First-principles data

1. TaUFrO6 in Imma, #74, spin-restricted: r²SCAN mass density 7.74 g cm⁻³
2. AuCs3Te2 in R-3c, #167: r2SCAN+rVV10 mass density 4.65 g cm⁻³, atomization energy per atom 2.88 eV/atom
3. Pt4Y3 in R-3, #148: r²SCAN mass density 12.12 g cm⁻³, E_hull (compound itself excluded from the hull) -3 meV atom⁻¹, atomization energy per atom 6.31 eV/atom, density of states at the Fermi energy 0.35 per eV per atom
4. Tl2YO in P4/nmm, #129: r²SCAN mass density 9.62 g cm⁻³, E_hull (compound itself excluded from the hull) 30 meV atom⁻¹, atomization energy per atom 4.47 eV/atom, density of states at the Fermi energy 0.28 per eV per atom
5. Rb6Hg3Ge4O12 in P1: r²SCAN mass density 5.45 g cm⁻³, E_hull (compound itself excluded from the hull) 46 meV atom⁻¹, atomization energy per atom 3.80 eV/atom
6. PtSe2 in R-3m, #166: r2SCAN+D4 mass density 7.73 g cm⁻³, E_hull (compound itself excluded from the hull) 35 meV atom⁻¹; vs experimental value: PtSe2 (P-3m1): density 9.53 g/cm³
7. cubic SnRb2I6: r2SCAN+rVV10 mass density 4.58 g cm⁻³, E_hull (compound itself excluded from the hull) 11 meV atom⁻¹, atomization energy per atom 2.54 eV/atom
8. Sn2HgBiF4 in P-1, #2: r²SCAN mass density 6.82 g cm⁻³, E_hull (compound itself excluded from the hull) 70 meV atom⁻¹, atomization energy per atom 3.33 eV/atom
9. TiRh3H in Pm-3m: r²SCAN mass density 10.22 g cm⁻³, E_hull (compound itself excluded from the hull) -13 meV atom⁻¹, atomization energy per atom 5.24 eV/atom, density of states at the Fermi energy 0.40 per eV per atom
10. InGeSe3 in R-3, #148: r2SCAN+rVV10 mass density 5.52 g cm⁻³, E_hull (compound itself excluded from the hull) -44 meV atom⁻¹, atomization energy per atom 3.48 eV/atom
11. TlLiCs2F6 in P-3m1, #164: r²SCAN mass density 5.16 g cm⁻³, E_hull (compound itself excluded from the hull) 44 meV atom⁻¹, atomization energy per atom 3.68 eV/atom
12. PtReW in P-6m2, #187: GGA-PBEsol mass density 20.84 g cm⁻³, density of states at the Fermi energy 1.14 per eV per atom
13. GeBrF in Pnma: r²SCAN mass density 3.86 g cm⁻³, E_hull (compound itself excluded from the hull) 56 meV atom⁻¹, atomization energy per atom 3.36 eV/atom
14. Zr3Sb in Pm-3n, #223: r²SCAN mass density 7.43 g cm⁻³, E_hull (compound itself excluded from the hull) 99 meV atom⁻¹, atomization energy per atom 5.38 eV/atom, density of states at the Fermi energy 1.31 per eV per atom
15. V2ZrO7 in R-3m, #166: r²SCAN mass density 2.56 g cm⁻³, E_hull (compound itself excluded from the hull) -34 meV atom⁻¹, atomization energy per atom 6.38 eV/atom; vs experimental value: V2ZrO7 (cubic, Pa-3): density 3.0223 g/cm³ (ceramic, 300 K, XRD Rietveld refinement)
16. Ca3NH in P3m1, #156: r2SCAN+rVV10 mass density 2.20 g cm⁻³, atomization energy per atom 3.47 eV/atom
17. AgSe2 in Pa-3, #205: r²SCAN mass density 6.38 g cm⁻³, E_hull (compound itself excluded from the hull) -22 meV atom⁻¹, atomization energy per atom 2.73 eV/atom, density of states at the Fermi energy 0.50 per eV per atom
18. Sn2In2Ca in Cmmm, #65: GGA-PBE mass density 6.19 g cm⁻³, E_hull (compound itself excluded from the hull) 14 meV atom⁻¹, atomization energy per atom 2.86 eV/atom, density of states at the Fermi energy 0.56 per eV per atom
19. In2BaBr4 in C2, #5: r2SCAN+rVV10 mass density 4.90 g cm⁻³, atomization energy per atom 3.39 eV/atom
20. LuCdIn in P-62m: r²SCAN mass density 9.36 g cm⁻³, E_hull (compound itself excluded from the hull) -16 meV atom⁻¹, atomization energy per atom 3.01 eV/atom, density of states at the Fermi energy 0.13 per eV per atom
21. PdSr2 in Pnma, #62: r²SCAN mass density 4.77 g cm⁻³, E_hull (compound itself excluded from the hull) 51 meV atom⁻¹, atomization energy per atom 2.97 eV/atom, density of states at the Fermi energy 0.38 per eV per atom
22. CuLiP in I4/mmm, #139: GGA-PBEsol mass density 3.32 g cm⁻³, density of states at the Fermi energy 0.38 per eV per atom
23. YMgSn in Pnma: r²SCAN mass density 5.06 g cm⁻³, E_hull (compound itself excluded from the hull) 41 meV atom⁻¹, atomization energy per atom 3.67 eV/atom, density of states at the Fermi energy 0.46 per eV per atom
24. Mg3ZnO4 in Cmmm: r²SCAN mass density 4.47 g cm⁻³, E_hull (compound itself excluded from the hull) 24 meV atom⁻¹, atomization energy per atom 4.86 eV/atom
25. Ta2PdS6 in C2/m, #12: r2SCAN+rVV10 mass density 6.25 g cm⁻³, E_hull (compound itself excluded from the hull) -29 meV atom⁻¹, atomization energy per atom 5.38 eV/atom, density of states at the Fermi energy 0.07 per eV per atom
26. ZrScP2 in R-3m, #166: r²SCAN mass density 4.43 g cm⁻³, atomization energy per atom 5.75 eV/atom, density of states at the Fermi energy 0.384 per eV per atom
27. SnGaBa in P63mc, #186: r²SCAN mass density 5.66 g cm⁻³, E_hull (compound itself excluded from the hull) -4 meV atom⁻¹, atomization energy per atom 3.38 eV/atom, density of states at the Fermi energy 0.42 per eV per atom
28. PbLa3N in Pm-3m, #221: GGA-PBEsol mass density 8.16 g cm⁻³, density of states at the Fermi energy 0.64 per eV per atom
29. PdK2H3 in Immm, #71: r²SCAN mass density 3.07 g cm⁻³, atomization energy per atom 2.43 eV/atom, density of states at the Fermi energy 0.136 per eV per atom
30. Ir2BaP2 in I4/mmm, #139: DFT-LDA mass density 10.19 g cm⁻³, density of states at the Fermi energy 0.53 per eV per atom
31. PbBe4As3 in P4/mmm, #123: r²SCAN mass density 5.79 g cm⁻³, atomization energy per atom 3.38 eV/atom, density of states at the Fermi energy 0.20 per eV per atom
32. Cd2LiNa in P4/mmm, #123: r²SCAN mass density 4.91 g cm⁻³, atomization energy per atom 1.34 eV/atom, density of states at the Fermi energy 0.343 per eV per atom